Calculations on TiNb2Mn in I4/mmm with DFT-r2SCAN yield an average volume of titanium atoms by Bader partitioning of 10.7 Å^3, an average volume of niobium atoms by Bader partitioning of 18.2 Å^3 and an average volume of manganese atoms by Bader partitioning of 15.9 Å^3.
With DFT-r2SCAN, we obtain for La2Pt5Si in Imm2 an average volume of lanthanum atoms by Bader partitioning of 20.9 Å^3, an average volume of platinum atoms by Bader partitioning of 24.0 Å^3 and an average volume of silicon atoms by Bader partitioning of 9.0 Å^3.
With DFT-r2SCAN, we obtain for AlGe8Y4 in #25 an average volume of yttrium atoms by Bader partitioning of 16.0 Å^3, an average volume of aluminum atoms by Bader partitioning of 8.5 Å^3 and an average volume of germanium atoms by Bader partitioning of 25.0 Å^3.
Calculations on delta-Ga in R-3m with DFT-r2SCAN yield an average volume of gallium atoms by Bader partitioning of 18.2 Å^3.